According to RPBE//rev-vdW-DF2, Al(CH3) overlayer on Mo(321) (periodic surface cell of 1.11 square nanometres) (remark: not checked against measurements) has a mean formation energy per adsorbate (10.8 per nm², against Al(s), CH4(g) and H2(g)) of 0.00 eV, a mean formation energy per adsorbate (11.7 per nm², against Al(s), CH4(g) and H2(g)) of 0.18 eV and a mean formation energy per adsorbate (12.6 per nm², against Al(s), CH4(g) and H2(g)) of 0.36 eV. According to scalar-relativistic LDA, a free pair of neutral nitrogen and gold atoms (most stable electronic state found, E = 0 for the dissociated atoms) (remark: not checked against measurements) has an interaction energy (1.1 Å apart) of 28.34 eV, an interaction energy (1.2 Å apart) of 14.89 eV, an interaction energy (1.3 Å apart) of 6.706 eV, an interaction energy (1.4 Å apart) of 1.840 eV, an interaction energy (1.5 Å apart) of -0.934 eV and an interaction energy (1.6 Å apart) of -2.405 eV. According to one-shot HSE06 on r2SCAN+rVV10 orbitals and geometries, a free-standing (11-20) film of 10 cation layers cut from wurtzite (P63mc) AlN (in-plane lattice relaxed, with areas as cut, bare) (remark: not checked against measurements; the k-mesh can miss a band edge) has an electron affinity (from the bulk band edge, mean of both faces) of 1.20 eV. At the LC-ωPBE-D3(BJ)/SMD//B3LYP-D4 level, the aqueous cleavage of the Si-O bond of SiF3-OSi(CH3)3 (a cluster model of a silylated oxide or low-k film) by H3PO4 (3 added explicit waters, c(etchant) = 1 mol/L, along the associative path) (remark: this method missed its lab check; the change with temperature is unreliable) shows a log10 of the Eyring rate per bond in s⁻¹ (80 °C, 1 mol/L of etchant) of 3.2 and a log10 of the Eyring rate per bond in s⁻¹ (160 °C, 1 mol/L of etchant) of 2.8. According to optB86b-vdW on r2SCAN geometries, gold hopping between interstitial positions in TaSi2 (No. 180) (remark: not checked against measurements) has a migration barrier (along [100]) of 1.10 eV, a migration barrier (in all three dimensions) of 1.10 eV and a solution energy at the highest saddle (against bulk Au) of 5.62 eV. According to PBEsol + a Boltzmann-Landauer line model, a polycrystalline fcc Rh interconnect with a 1 nm non-conducting liner (trench depth = 2 × width, 295 K, diffuse wall scattering, grains as long as the line is wide) (remark: not checked against measurements; some of the line model's inputs missed their lab checks) has a resistance per length (8 nm wide trench) of 1640 Ω/μm, a resistance per length (10 nm wide trench) of 799 Ω/μm, a resistance per length (15 nm wide trench) of 240 Ω/μm, a resistance per length (20 nm wide trench) of 109 Ω/μm, a resistance per length (50 nm wide trench) of 11.4 Ω/μm and a resistance per length (12 nm wide trench) of 458 Ω/μm. According to r2SCAN+rVV10, the etch step (*O)3SiCl + HF(g) → (*O)2SiClF + *OH (HF breaking the Si-O back bond) on low-cristobalite SiO2(101) carrying 4.9 single silanol (≡Si–OH) sites per nm² (lateral cell size: 1.63 nm²) (remark: this method missed its lab check on barriers) has an activation barrier (from the adsorbed state) of 1.58 eV, a transition-state energy (relative to the separated reactants) of 0.92 eV and a reverse barrier of 0.40 eV. At the LAK on r2SCAN geometries level, an O atom (bonded to 2 In and 2 Ga; 3.94 Å from the defect) at an O vacancy holding one H (charge -1; as H on metal; the missing O was bonded to 1 In and 2 Zn; nearest metals Zn at 1.2 Å, In at 1.9 Å, Zn at 2.1 Å, Ga at 3.1 Å and Zn at 3.7 Å) in amorphous InGaZnO4 of low density (5.53 g/cm³) (remark: such values missed their lab check; a learned potential made the glass; metals trap two of the electrons, and in HSE06 such forms are almost never as stable as charge +1; includes a lasting rearrangement of the glass) shows a quadrupole coupling C_Q of ¹⁷O of -2.31 MHz.